Q: What does r2SCAN+rVV10 give for triclinic tungsten aluminum arsenide (WAl$_2$As$_4$) [P1] (remark: the magnetic order is undecided)?
A: The magnetic moment is 0.00 μB per atom.

Task: estimate the r2SCAN+rVV10 result for orthorhombic ZnLaSiSb [Imm2].
Answer: magnetic moment 0.00 μB per atom